Within r2SCAN+rVV10, the In2RbAs2(201) surface (C2/m, monoclinic) is found to have a work function Φ of 3.93 eV.
Cu2GeTeS2 (Imm2, orthorhombic) was studied in r2SCAN, where its λ (r2SCAN, 0.1 holes/atom) equals 0.26, its r2SCAN logarithmically averaged phonon energy ħω_log at a doping of 0.1 holes per atom equals 14.4 meV, its r2SCAN superconducting transition temperature from anisotropic theory with 0.1 holes per atom equals 0.0 K and its r2SCAN Tc for p-type doping of 0.1 holes per atom equals 0.0 K.
Within HSE06, on the structure from r2SCAN+U, Fe2WO6 (Pbcn) is found to have an electronic contribution to the dielectric constant of 5.55.
Hf2CN4 (P-3m1, trigonal) (element: N, hole: whole) was studied in r2SCAN, with a whole hole, where its N K-edge E0 (first inflection, FCH) equals 399.5 eV, its full-core-hole first-peak position in N 1s XAS equals 399.9 eV, its absorption cross-section at the first N K-edge peak with a full core hole equals 2.112 Mb and its energy of the strongest N K-edge peak (full core hole) equals 399.9 eV.
NaAlP2S6 (Fdd2) was studied in r2SCAN+rVV10, where its shear modulus μ equals 14 GPa and its Young's modulus E equals 36 GPa.
Within r2SCAN, ZnLa3O (Cmcm, orthorhombic) is found to have a net magnetization of 0.00 Bohr magnetons per atom.
KZnCO3F (P-6c2, hexagonal) was studied in HSE06, where its theoretical bandgap energy equals 6.33 eV.
Ti2AsTe2 (R-3m, rhombohedral) was studied in derived from Eliashberg theory (on r2SCAN's linear response, with PBEsol's spin-orbit correction), where its thermodynamic critical magnetic field at 0 K equals 0 mT.
Within ensemble Monte Carlo (on r2SCAN's valleys corrected by HSE06), cubic GaAs is found to have an average electron transit velocity for the first 50 nm traveled in a 100 kV/cm field at 600 K of 4.27 10⁷ cm/s and an electron drift velocity at 100 kV/cm and 600 K of 0.52 10⁷ cm/s.
VNiO4 (C2/m, monoclinic) was studied in HSE06, where its theoretical bandgap energy equals 1.53 eV.
Within r2SCAN, the Au2BaGeSe4(001) surface (I222, orthorhombic) is found to have a specific surface energy of 0.29 J m⁻².
Within r2SCAN, the (110) surface of Sc5Ge2 (C2/c) is found to have a specific surface energy of 1.38 J m⁻².